First-principles data

| Crystal | Symmetry | System | Functional | Result |
|---|---|---|---|---|
| SrRuO3 | I4/mcm | -2.4% biaxial strain in the (001) plane, other dimensions held | DFT (PBE) | nearest-neighbor distance averaged over all atoms 2.082 Å; smallest first-neighbour distance of oxygen 1.960 Å; longest O–neighbour distance in the first coordination sphere 2.008 Å |
| Cr1 Te2 | - | nanosheet, +1.6% uniaxial strain along the shortest lattice vector, other dimensions fixed | DFT (PBEsol) | nearest-neighbor distance averaged over all atoms 2.657 Å; thickness d from the bottommost to the topmost atom 3.267 Å; smallest first-neighbour distance of tellurium 2.657 Å; longest Te–neighbour distance in the first coordination sphere 2.666 Å |
| Bi3Sb3Se2STe6 | - | sheet, +1.5% uniaxial strain in its plane, at right angles to a shortest lattice vector | DFT (PBE) | nearest-neighbor distance averaged over all atoms 2.959 Å; thickness d from the bottommost to the topmost atom 7.343 Å; smallest first-neighbour distance of sulfur 2.668 Å; longest S–neighbour distance in the first coordination sphere 2.750 Å; in-plane lateral strain -0.484 % |
| PbGeAs2 | R3m | on the lattice of PbSnAs2 | PBE+D3(BJ) | nearest-neighbor distance averaged over all atoms 2.569 Å; mean Ge-site bond distance (CN = 4) 2.572 Å |
| K2SrC2O6 | R-3m | on the lattice of K2CaC2O6 | DFT (PBEsol) | nearest-neighbor distance averaged over all atoms 1.663 Å; mean Sr-site bond distance (CN = 6) 2.393 Å |
| skutterudite CoAs3 | Im-3 | shear strain of +1.5% between the [001] and [110] directions | DFT (r2SCAN) | nearest-neighbor distance averaged over all atoms 2.324 Å; smallest first-neighbour distance of arsenic 2.320 Å; longest As–neighbour distance in the first coordination sphere 2.597 Å |
| B4 Cd1 H16 Mn1 | Cmm2 | lattice parameters set to MgCdB4H16 values | DFT (PBEsol) | nearest-neighbor distance averaged over all atoms 1.305 Å; mean Mn-site bond distance (CN = 12) 2.189 Å |
| TiSiC2 | P3m1 | on the lattice of HfSiC2 | DFT (PBEsol) | nearest-neighbor distance averaged over all atoms 1.999 Å; mean Ti-site bond distance (CN = 4) 2.077 Å |